| formula | symmetry | system | theory | remark | result |
|---|---|---|---|---|---|
| Ba2BiInSe5 | No. 36 | vacancy on the In sublattice, in the growth that favours it most | r²SCAN+rVV10 with HSE06 band edges | further charges may be stable | formation energy with Fermi level at valence band top (charge +3) 0.20 eV; formation energy with Fermi level at valence band top (charge +2) 0.49 eV; formation energy with Fermi level at valence band top (charge +1) 0.65 eV; formation energy with Fermi level at valence band top (charge 0) 2.02 eV; formation energy with Fermi level at valence band top (charge -1) 2.14 eV; formation energy with Fermi level at valence band top (charge -2) 3.39 eV |
| InAlP2 | I-42d | O on P's site | r²SCAN with HSE06 band edges | - | transition level above valence band (+1/-1) 1.24 eV; transition level below conduction band (+1/-1) 1.11 eV |